Calculations on the etch step (*N)2(*NH)Ge(NH2) + HCl(g) → (*N)2(*NH)GeCl + NH3(g) (HCl replacing NH2; Ge in place of the reacting Si atom) on β-Si3N4(0001) with a mixed termination of 6.0 NH2 nm⁻² and 6.0 NH nm⁻² (1.50 nm² cell) with r2SCAN+rVV10 (remark: the saddle covers only a later part of the step) yield a zero-point correction to the transition-state energy (relative to the separated reactants) of 0.16 eV.
Calculations on the reaction Si-Si + HBr → Si-Br + H-Si of one molecule with one Si-Si bond in amorphous SiC:H with a hydrogen content of 42 at.% (simulation cell Si40C44H60) (at one 2.31 Å bond picked as typical, with the attacked Si bonded to 1 H, 2 C and 1 Si, and the leaving Si to 2 C and 2 Si at angles of 103°, 113° and 114° to the bond) with r2SCAN+rVV10 (remark: the glass is a bond-switching model; other bonds change too; the highest of 2 saddles) yield a zero-point correction to the transition-state energy (relative to the free gas and the empty glass) of -0.01 eV.